1. (101) surface of α-cristobalite SiO2 with 4.9 Q³ silanols/nm², band of the bend of OH bonded to Al and Si (one mode per cell) at the reacting site after the step Al-O-H* + Hf(NMe2)4 → Al-O-Hf(NMe2)3* + HNMe2 (earlier: AlMe3 monomer binds at O-H and loses Me as CH4, then H2O replaces the grafted group's Me with OH, releasing CH4 (twice)), A_cell = 1.6 nm²: r2SCAN+rVV10 (remark: such values missed their lab check in r2SCAN+rVV10; the product may have lower forms) harmonic wavenumber 1225 cm-1, harmonic wavenumber with D in place of H 927 cm-1
2. clean Ru(0001) surface, band of the bend of SiH bonded to three Ru (2 modes per cell) at the reacting site before the step SiH2* → SiH* + H* (earlier: SiH4 dissociates at its bond to H, then the fragment gives H to the face), A_cell = 1.0 nm²: GGA-PBEsol (remark: such values missed their lab check in r2SCAN+rVV10; one H had left the Si atom beforehand, which the equation doesn't show) harmonic wavenumber (intensity-weighted mean) 483 cm-1
3. zinc-blende GaAs (space group F-43m), C on As's site next to Se on As's site, charge 0, Cs symmetry, local vibrational mode: the 2nd highest of 3: RPBE at r2SCAN's lattice harmonic wavenumber (64-site cell, one k-point) 574 cm-1
4. amorphous HfO2 surface with 6.7 OH groups per nm², band of the Hf-O stretch of OH bonded to two Hf (the higher in wavenumber of 2 such; 2 modes per cell) at the reacting site after the step O-HfCl3* + H2O → O-HfCl2(OH)* + HCl (earlier: HfCl4 binds at O-H and loses Cl as HCl), A_cell = 1.2 nm²: r2SCAN+rVV10 (remark: such values missed their lab check in r2SCAN+rVV10; one small patch, and a learned potential made the glass; the product may have lower forms; less sure, as it couples to atoms that were held) harmonic wavenumber (intensity-weighted mean) 517 cm-1, harmonic wavenumber with D in place of H 450 cm-1
5. amorphous InGaZnO4 with 6.9 OH per nm², band of the O-H stretch of weakly hydrogen-bonded OH bonded to two Zn (one mode per cell) at the reacting site before the step O-H* + O-SiH3* → (O)2SiH2* + H2 (earlier: SiH3(NiPr2) binds at O-H and loses NiPr2 as HNiPr2), 1.2 nm² cell: rev-vdW-DF2 (remark: such values missed their lab check in r2SCAN+rVV10; one small patch, and a learned potential made the glass) harmonic wavenumber 3494 cm-1
6. H-terminated Si(100)-(2×1) (one H per dimer atom), band of the bend of CH bonded to two C (mixed with the C-C stretch of CH bonded to two C; the 2nd highest in wavenumber of 9 such; one mode per cell) at the reacting site after the step Si-H* + SiPh(OMe)3 → Si-SiPh(OMe)2* + MeOH, A_cell = 1.2 nm²: rev-vdW-DF2 (remark: the product may have lower forms) harmonic wavenumber 1419 cm-1
7. β-Si3N4(0001) covered with NH2 (6.0 nm⁻²) and NH (6.0 nm⁻²), band of the Si-N stretch of NH2 bonded to Si (3 modes per cell) at the reacting site before the step N-H* + Hf(OMe)4 → N-Hf(OMe)3* + MeOH, A_cell = 1.5 nm²: GGA-PBEsol (remark: such values missed their lab check in r2SCAN+rVV10) harmonic wavenumber (intensity-weighted mean) 821 cm-1
8. InP, complex formed by a substitutional Be impurity at the In site and a missing P atom, charge 0, Cs symmetry, local vibrational mode: the 8th highest of 9, in a phonon gap: r²SCAN (remark: its lab check passed, but had no case like this) harmonic wavenumber 230 cm-1
9. 4H-SiC, complex formed by C on the Si site and a substitutional Ga impurity at the Si site, 4H polytype, charge -1, Cs symmetry, local vibrational mode: the 2nd highest of 4, mostly of atoms other than the defect's C, in a phonon gap: RPBE at r2SCAN's lattice (remark: its lab check passed, but had no case like this) harmonic wavenumber 695 cm-1